{"formula": "amorphous SiO2 with 4.1 OH per nm²", "case": "reaction Mo(cht)(CO)3 → Mo(cht)(CO)2* + CO (Mo(cht)(CO)3 = tricarbonyl(cycloheptatriene)molybdenum) at a full inhibitor layer of bis(dimethylamino)dimethylsilane (bound by SiMe2(NMe2)2 + H* → SiC4H12N* + C2H7N; 2.1 per nm²), less one molecule per cell,, 1.45 nm² cell, gas at 10 Pa", "xc": "transition-state theory on optB88-vdW//r²SCAN+rVV10", "remark": "not checked against measurements; a lower path may exist; an unconfirmed saddle; one patch of a glass that a learned potential made; the reference layer relaxed to a lower form; the separated products may be too high; the slab has a lower form; with estimated vibrations", "log10 of the net rate per site in s⁻¹, ignoring competing reactions (150 °C)": -12.5, "log10 of the net rate per site in s⁻¹, ignoring competing reactions (250 °C)": -9.9, "log10 of the net rate per site in s⁻¹, ignoring competing reactions (350 °C)": -8.2}
{"formula": "clean molybdenum (110) surface", "case": "reaction [C4H9S]* + Mo(CO)6 → [C4H9S]Mo(CO)5* + CO at a full inhibitor layer of butanethiol (bound by BuSH → C4H9S* + ½ H2; 5.9 per nm²), lateral cell area 1.54 nm², under 10 Pa of gas", "xc": "transition-state theory on r²SCAN+rVV10", "remark": "not checked against measurements; a structure isn't fully relaxed; from a constrained structure, not a true saddle; the final products' energy is unknown; with estimated vibrations", "log10 of the net rate per site in s⁻¹, ignoring competing reactions (150 °C)": -55.6, "log10 of the net rate per site in s⁻¹, ignoring competing reactions (250 °C)": -45.4, "log10 of the net rate per site in s⁻¹, ignoring competing reactions (350 °C)": -38.4}
{"formula": "clean tungsten (110) surface", "case": "reaction Mo(CO)6 → Mo(CO)6* (between the inhibitors) at a full inhibitor layer of 2,2,6,6-tetramethyl-3,5-heptanedione (enol) (bound by Hthd → C11H19O2* + ½ H2; 1.3 per nm²), lateral cell area 1.48 nm², under 10 Pa of gas", "xc": "transition-state theory on r²SCAN+rVV10", "remark": "not checked against measurements; from a constrained structure, not a true saddle; its electronic state is in doubt; the top may be a constrained point on the way into the layer; with estimated vibrations", "log10 of the net rate per site in s⁻¹, ignoring competing reactions (150 °C)": -8.6, "log10 of the net rate per site in s⁻¹, ignoring competing reactions (250 °C)": -7.4, "log10 of the net rate per site in s⁻¹, ignoring competing reactions (350 °C)": -6.5}
{"formula": "amorphous Si3N4 surface with 4.3 NH2 nm⁻² and 4.3 NH nm⁻²", "case": "reaction N-H* + HfCl4 → N-HfCl3* + HCl at a full inhibitor layer of 1,2,4-triazole (bound by triazole + NH2* → C2H2N3* + NH3; 3.4 per nm²), lateral cell area 1.16 nm², under 10 Pa of gas", "xc": "transition-state theory on optB88-vdW//r²SCAN+rVV10", "remark": "not checked against measurements; its edge-sharing tetrahedra may be unusually reactive; one patch of a glass that a learned potential made; the slab has a lower form; with estimated vibrations", "log10 of the net rate per site in s⁻¹, ignoring competing reactions (150 °C)": -9.9, "log10 of the net rate per site in s⁻¹, ignoring competing reactions (250 °C)": -5.5, "log10 of the net rate per site in s⁻¹, ignoring competing reactions (350 °C)": -4.1}